Simulation summary

According to PET-OMat-S (machine-learned potential), Ga2 In1 Na1 S4 (space group I4/m, #87) (remark: doubtful: the cell and its end members may not have kept one structure) has an InGaS$_2$–NaGaS$_2$ mixing energy (I4/mcm endmembers as reference) of 59.02 meV/atom.